Within LDA, Pt substituting for Co in CoNiSi4 (R-3m) (1 in 4) is found to have a density of electronic states g(E) within roughly 0.4 eV on either side of the Fermi level of 0.202 states/eV per atom.
Within vdW-DF-C09, Chevrel-phase lanthanum molybdenum sulfide (remark: doubtful) is found to have a density of electronic states g(E) within roughly 0.4 eV on either side of the Fermi level of 0.302 states/eV per atom.
Within r2SCAN+D3(BJ)-ATM, the neutral point defect v_{Se} (site 1 of 2) in Hf2SSeTe2 (Cm, #8) (24-atom supercell) is found to have a density of electronic states g(E) within roughly 0.4 eV on either side of the Fermi level of 0.292 states/eV per atom.
Within PBEsol, Co3Rh2Ir (P1, #1) is found to have a density of electronic states g(E) within roughly 0.4 eV on either side of the Fermi level of 1.325 states/eV per atom, a spin polarisation in the vicinity of the Fermi level of 0.76 % and a largest on-site spin moment of 1.675 μ_B.
Within LDA, the neutral point defect Al_{Ti} (site 3 of 3) in Al2Ti5C3 MAX phase (40-atom supercell) is found to have a density of electronic states g(E) within roughly 0.4 eV on either side of the Fermi level of 0.352 states/eV per atom.
A neutral Cu vacancy in Pt2CuAl6 (P-3m1) (36-atom cell) was studied in PBEsol (remark: doubtful), where its density of electronic states g(E) within roughly 0.4 eV on either side of the Fermi level equals 0.335 states/eV per atom.
Within PBE, the neutral point defect v_{Cu} (7-fold site) in Cu3Se2 (Cm, #8) (30-atom supercell) (remark: doubtful) is found to have a density of electronic states g(E) within roughly 0.4 eV on either side of the Fermi level of 0.628 states/eV per atom.
Within PBEsol, AgAl3 (Pm-3m, #221) is found to have a density of electronic states g(E) within roughly 0.4 eV on either side of the Fermi level of 0.358 states/eV per atom.
ScGeSbTeSe3 (Pm, #6) was studied in PBE (remark: doubtful), where its density of electronic states g(E) within roughly 0.4 eV on either side of the Fermi level equals 0.105 states/eV per atom.
Within PBEsol+D3(BJ), the point defect O_{F} in Cu2NF (P-4m2, #115) (25% O doping) is found to have a density of electronic states g(E) within roughly 0.4 eV on either side of the Fermi level of 0.366 states/eV per atom.
The point defect N_{S} in rock-salt scandium monosulphide (substitution level 1/16) was studied in r²SCAN, where its density of electronic states g(E) within roughly 0.4 eV on either side of the Fermi level equals 0.508 states/eV per atom.
Al4N3P (Amm2, #38) was studied in LDA, where its density of electronic states g(E) within roughly 0.4 eV on either side of the Fermi level equals 0.066 states/eV per atom.